Simulation summary

incoming Cl atom adsorbed on Mo(110) with 23.2 B per nm² already on the surface, 1.12 nm² cell by r²SCAN+rVV10//rev-vdW-DF2 (remark: the same calculation in rev-vdW-DF2 missed its lab check on clean surfaces) -> chemisorption or physisorption energy (negative if bound) -3.32 eV, weakening of adsorption relative to the clean surface (positive if weaker) 1.25 eV
Hf(NEtMe)4 adsorbed on amorphous Si3N4 with 4.3 NH2 and 4.3 NH per nm², coverage 0.43 per nm², intact by HSE06-D3//r²SCAN+rVV10 (remark: not checked against measurements; partly dissociated, with a bond stretched by over 18%; one small patch, and a learned potential made the glass; the surface is metastable, as it has a lower form; a bond of the surface opens) -> E_slab+ads − E_slab − E_ads,free -1.41 eV
clean anatase TiO₂(101) with adsorbed Br₂, coverage 0.86 per nm², intact by HSE06-D3//r²SCAN+rVV10 (remark: not checked against measurements) -> E_slab+ads − E_slab − E_ads,free -0.60 eV
Si(OEt)4 adsorbed on hydroxylated monoclinic ZrO2(-111), with 4.5 bridging OH per nm², coverage 0.75 per nm², intact by HSE06-D3//r²SCAN+rVV10 (remark: not checked against measurements; a bond of the surface opens) -> E_slab+ads − E_slab − E_ads,free -2.70 eV
CH₃CCH adsorbed on the Cu (111) facet by optB88-vdW//rev-vdW-DF2 (remark: the same calculation in rev-vdW-DF2 missed its lab check) -> chemisorption or physisorption energy (negative if bound) -1.25 eV, reaction energy of formation from gaseous CH₄ and gaseous H₂ 3.52 eV
pyridine adsorbed on bare α-quartz SiO2(0001), closed by siloxane bridges, coverage 0.70 per nm², intact by ωB97M-V//r²SCAN+rVV10 (remark: not checked against measurements) -> E_slab+ads − E_slab − E_ads,free -0.44 eV
Ti-precovered (17.6 atoms/nm²), Si-terminated C54-TiSi₂(111) with adsorbed TiCl₄, 1.36 nm² cell by r²SCAN+rVV10//rev-vdW-DF2 (remark: the same calculation in rev-vdW-DF2 missed its lab check on clean surfaces; it may split as it lands) -> chemisorption or physisorption energy (negative if bound) -6.17 eV, weakening of adsorption relative to the clean surface (positive if weaker) -5.41 eV
Ti(OiPr)4 adsorbed on 4H-SiC(0001), with one OH on each top Si atom, coverage 0.56 per nm², intact by RPBE-D3//r²SCAN+rVV10 (remark: not checked against measurements; an idealized termination) -> E_slab+ads − E_slab − E_ads,free -0.99 eV
AsH3 adsorbed on Ru(0001), with a quarter layer of O in hcp hollows (2×2), coverage 0.99 per nm², intact by vdW-DF2 (remark: not checked against measurements; at best metastable, as a reacted form is lower in r2SCAN+rVV10) -> E_slab+ads − E_slab − E_ads,free -0.93 eV
acetylacetone (enol) adsorbed on Ge(100)-(2×1), with one H on each dimer atom, coverage 0.78 per nm², intact by ωB97M-V//r²SCAN+rVV10 (remark: not checked against measurements) -> E_slab+ads − E_slab − E_ads,free -0.60 eV
SiH(NMe2)3 adsorbed on bare W(110), coverage 0.88 per nm², intact by r²SCAN+rVV10 (remark: this method missed its lab check; at best metastable, as a reacted form is lower in r2SCAN+rVV10) -> E_slab+ads − E_slab − E_ads,free -2.29 eV
RhF6 adsorbed on Al/Rh-terminated RhAl(110) by optB88-vdW//rev-vdW-DF2 (remark: the same calculation in rev-vdW-DF2 missed its lab check; some starts fell apart, so it may be short-lived) -> chemisorption or physisorption energy (negative if bound) -5.74 eV, E_form (ref. Rh(s), HF(g), H₂(g)) 1.20 eV